Simulation summary

We ran hybrid DFT (HSE06) on rhombohedral Ga4P4SZn [R3m] and found that its theoretical smallest direct gap is 2.402 eV.
When monoclinic CdMgSe2 [P21/m] is calculated with evGW0@r2SCAN, the theoretical smallest direct gap is 2.168 eV.
We ran optB88-vdW on trigonal GePb2Te3 [P-3m1] (at 6 GPa) and found that its theoretical smallest direct gap is 0.538 eV.
When GaAlN2 [R3m] (+2.4% biaxial strain in the (0001) plane) is calculated with hybrid DFT (HSE06), the theoretical smallest direct gap is 3.646 eV.
We ran DFT (PBEsol) on monoclinic Au2Cs3P2Rb [Pm] and found that its theoretical smallest direct gap is 0.728 eV.
We ran hybrid DFT (HSE06) on monoclinic CdS2Te2Zn3 [Pm] and found that its theoretical smallest direct gap is 1.321 eV.
When CsCl-type HK (ε_biax = -2.4% in the (001) plane) is calculated with hybrid DFT (HSE06), the theoretical smallest direct gap is 4.617 eV, the energy relative to the unstrained cell is 4.332 meV/atom and the mean in-plane stress, positive in tension is -1.403 GPa.
When orthorhombic CsNO3 [Pmmn] (ε_biax = -1% in the (100) plane) is calculated with hybrid DFT (HSE06), the theoretical smallest direct gap is 5.222 eV.